First-principles data

| Formula | System | Theory | Remark | Core-level Ti 2p3/2 binding-energy shift (relative to the substrate's own line) [eV] |
|---|---|---|---|---|
| clean (100)-oriented TiN surface | surface Ti atom (bonded to 5 N, and to Cl of the adsorbate; 0.1 Å below the adsorbate-free surface's top heavy atom; one of 2 alike) beside reacted SiH2Cl2 (split into ClH2Si (on Ti) and Cl (on Ti)), θ = 0.86 nm⁻² | PBEsol ΔSCF on r²SCAN+rVV10 geometries | its lab check passed, but had no case like this; other products may be lower | 0.19 |
| clean C54 TiSi2(001) surface | surface Ti atom (bonded to H and 8 Si, and to C and Al of the adsorbate; 0.1 Å above the adsorbate-free surface's top heavy atom) beside intact adsorbed AlEt3, θ = 0.64 nm⁻² | RPBE ΔSCF on r²SCAN+rVV10 geometries | its lab check passed, but had no case like this; the thin slab distorts; the surface is metastable, as it has a lower form | 0.65 |